formula  space group  system  functional  remark  result  lab value
Cr2U  Fd-3m, #227  -  HSE  -  cell volume per atom 14.3 Å³/atom  -
C6H8I4Hg2N2  P-1  -  r2SCAN+D3(BJ)  -  cell volume per atom 17.7 Å³/atom  -
CH7N7O4  Pc, #7  1 GPa  r2SCAN+D3(BJ)  -  distance from H to its farthest first-shell neighbor 1.017 angstrom; volume change -4.705 %  -
GeO8Sb2Sr  C2/m, #12  -  HSE  -  average electron effective mass 0.39 m0  -
AgAu2Pb  Cmc21  -0.75% biaxial strain in the (100) plane  GGA-PBEsol  -  unit cell dimension a 3.373 angstrom; b-axis lattice constant 10.82 angstrom; cell length c 8.785 angstrom; volumetric mass density 14.69 g/cm³; average nearest-neighbor distance ⟨d_NN⟩ 2.825 angstrom; shortest Ag–neighbor distance in the first coordination shell 2.801 angstrom  -
NbWAl10  P312  -  PET-OMat-S (machine-learned potential)  -  C44 106.4 GPa; VRH Poisson's ratio 0.176; polycrystalline P-wave velocity 6.959 km/s; transverse wave speed c_T in a polycrystalline solid 4.365 km/s; Debye temperature derived from elastic moduli 569.9 K  -
BaCaSnBiO6  F-43m  at 6 GPa  MACE-MPA-0 (machine-learned potential)  -  cell volume per atom 14.8 Å³/atom  -
InIrO6Sr2  C2/m, #12  ε_biax = +0.75% in the (001) plane  MACE-MPA-0 (machine-learned potential)  -  strain energy 0.871 meV/atom; average in-plane stress (tensile positive) 1.364 GPa  -
Ag8Ni  I4/mmm  -1.5% biaxial strain in the (001) plane  EAM (force field)  -  cell volume per atom 16.4 Å³/atom  -
Pd2Ru3Sc6  Immm, #71  -  LDA  doubtful: it includes the strain energy of another functional's geometry  ΔH_f -0.63 eV per atom  -
Ag2RuBr6  R-3  -  r2SCAN+rVV10  -  ΔH_f -0.60 eV per atom  -
AuPb  P63/mmc, #194  -  HISS+SOC  -  electronic DOS in a window of about ±0.2 eV centered on the Fermi energy 0.310 states/eV per atom; average Fermi velocity 11.65 10⁵ m/s; Hill shear modulus 17.50 GPa; VRH Young's modulus 48.52 GPa; C11 83.53 GPa; C12 64.24 GPa  -
AlCa6O2Sn  Fm-3m, #225  -  LDA  doubtful: it includes the strain energy of another functional's geometry  ΔH_f -1.75 eV per atom  -
IrNi3Si4Zr2  P-4m2, #115  ε_biax = +0.5% in the (001) plane  PET-OMat-S (machine-learned potential)  -  strain energy 0.408 meV/atom; average in-plane stress (tensile positive) 0.923 GPa  -
NdIr2Cd  Pmma  -  HSE12s  4f levels left out  calculated E_gap 0.00 eV  -
C8CoEu6Fe  P-1, #2  -  r²SCAN  -  ΔH_f -0.21 eV per atom  -
Co3Pd  Imm2, #44  -  GGA-PBEsol  -  unit cell dimension a 2.568 angstrom; b-axis lattice constant 8.191 angstrom; cell length c 4.396 angstrom; volumetric mass density 10.17 g/cm³; average nearest-neighbor distance ⟨d_NN⟩ 2.481 angstrom  -
CuNiPt2Sc4  R-3m, #166  -  PET-OMat-S (machine-learned potential)  -  cell volume per atom 17.3 Å³/atom  -
AuAl  P213  -  HSE  -  electronic DOS in a window of about ±0.2 eV centered on the Fermi energy 0.163 states/eV per atom  -
S2Se3TeW3  Cm, #8  -  LDA  -  calculated lowest direct band-gap energy E_dir 1.129 eV  -
Al2C2CrZr3  P3m1, #156  -  r²SCAN  -  calculated E_gap 0.00 eV  -
calcium pyrotantalate  Fd-3m, #227  ε_biax = -2% in the (001) plane  r²SCAN  -  average electron effective mass 0.68 m0  -
Ru4Si6Y  I-42m, #121  -4.5% [110] uniaxial strain, lateral dimensions fixed  rSCAN  -  electronic DOS in a window of about ±0.4 eV centered on the Fermi energy 0.320 states/eV per atom  -
HfS2  P-3m1  on the lattice of HfSe2  LDA  -  calculated lowest direct band-gap energy E_dir 1.790 eV  -
Gd2BiO2  I4/mmm  -  GGA-PBEsol  -  cell volume per atom 20.2 Å³/atom  -
In3N2P  Cmc21  -  SCAN+rVV10  doubtful: it includes the strain energy of another functional's geometry  ΔH_f -0.13 eV per atom  -
CuAu-type NiPt  -  +1.5% shear deformation between [001] and [100]  r²SCAN  -  net magnetic moment μ 0.64 μB/atom  unstrained NiPt (disordered, Fm-3m): saturation moment per atom = 0.25 μB (disordered, vibrating sample magnetometer)
Co2Fe5Pd  Imm2, #44  -  SevenNet-0 (machine-learned potential)  -  lowest zone-center optical phonon frequency (negative if imaginary) 67.62 cm-1  -
AsIn4NP2  Pm, #6  -  PET-OMAD-S (machine-learned potential)  -  cell volume per atom 23.2 Å³/atom  -
Ca2LiO6Ru  I4/m, #87  -  HSE  doubtful: the cell's symmetry or starting geometry may have kept it from a lower structure  electronic DOS in a window of about ±0.2 eV centered on the Fermi energy 0.227 states/eV per atom; near-E_F spin polarization 100 %  -
Ti2FePt9  P4/mmm  -  r²SCAN  not the ground state  electronic DOS in a window of about ±0.4 eV centered on the Fermi energy 0.555 states/eV per atom; near-E_F spin polarization -28.31 %; Hill shear modulus 108.1 GPa; VRH Young's modulus 284.1 GPa; C11 359.0 GPa; C12 202.9 GPa  -
MoRh  P4/mmm, #123  ε_biax = -1.6% in the (001) plane  r²SCAN  -  electronic DOS in a window of about ±0.2 eV centered on the Fermi energy 0.508 states/eV per atom; average Fermi velocity 7.608 10⁵ m/s; strain energy 11.98 meV/atom; average in-plane stress (tensile positive) -8.363 GPa  -